Calculated properties

According to DFT (r2SCAN), Mg₀.₅Nd₀.₅O₀.₉₁N₀.₂₃ in contact with GaSb (remark: a learned potential made the glass; this method failed its lab check) has an insulator density of 5.230 g/cm³ and an insulator's optical permittivity of 4.282.
At the r2SCAN+rVV10 level, P63/mmc MoSe2(0001) on P-3m1 HfS2(0001) shows a work of separation of 0.29 J/m², a shortest distance across of 3.42 Å and an interface dipole of -0.08 eV.
According to r2SCAN with HSE06 band edges, Li in contact with ZnTe(001) (remark: this method failed a lab check: a barrier's change between two contacts on one III–V crystal; this method failed a lab check: a barrier's change between two nitrides or other such compounds on Si or Ge) has an electron barrier of -0.05 eV and a hole barrier of 2.01 eV.
According to HSE06 + SOC, Cd₀.₆₈₇₅Mg₀.₃₁₂₅S₀.₆₂₅Te₀.₃₇₅/GaSb, (110) orientation, at the in-plane lattice constant of ZnTe (remark: this method failed a lab check: barrier for electrons) has an electron barrier from the first layer into the second of 0.373 eV.
According to r2SCAN with HSE06 band edges, MoN on AlN(10-10) (remark: this method failed its lab check) has an electron barrier of 3.21 eV and a hole barrier of 2.39 eV.
According to r2SCAN+rVV10 with HSE06 band edges, the Li₂O(111)/Al(111) interface has an electron barrier of 4.90 eV.
According to a dielectric-dependent hybrid + SOC, BiScO₃/KNbₓSb₁₋ₓO₃ (x = 0.75), (001) orientation, at the in-plane lattice constant of BiScO₃ (remark: this method failed a lab check: barrier for electrons) has an electron barrier from the first layer into the second of -0.838 eV.
At the r2SCAN with HSE06 band edges level, CoSi in contact with InAlAs₂(001) (remark: this method failed a lab check: a barrier's change between two contacts on one III–V crystal; this method failed a lab check: a barrier's change between two nitrides or other such compounds on Si or Ge) shows an electron barrier of 0.68 eV and a hole barrier of 0.68 eV.